Calculated properties

compound  case  method  remark  relative energy with respect to the ferroelectric Pca2_1 film [meV per formula unit]
Pca2₁ ZrO<sub>2</sub> with 6.25% La on cation sites, compensated by vacancies on 1.56% of O sites  epitaxially strained to the (111) plane of the polar phase at +2% biaxial strain, in its own lowest-energy orientation, single Zr<sub>30</sub>La<sub>2</sub>O<sub>63</sub> SQS  r2SCAN+rVV10  not checked against measurements  0.0
antipolar orthorhombic (Pbca) HfO2 with Ce on 6.25% of the cation sites  clamped to the polar phase's (001) plane at +3% biaxial strain, in its own lowest orientation, one quasi-random Hf30Ce2O64 cell  DFT (LDA)  not checked against measurements  -27.3
P21/c-ZrO<sub>2</sub>  film constrained in plane to the (011) net of the polar phase, biaxially strained by 0%, in its own energetically favored orientation  DFT-PBEsol  not checked against measurements  51.5
Pca2₁ HfO<sub>2</sub> with 6.25% Nd on cation sites, compensated by vacancies on 1.56% of O sites  epitaxially strained to the (001) plane of the polar phase at -2% biaxial strain, in its own lowest-energy orientation, single Hf<sub>30</sub>Nd<sub>2</sub>O<sub>63</sub> SQS  r2SCAN+rVV10  not checked against measurements  -23.6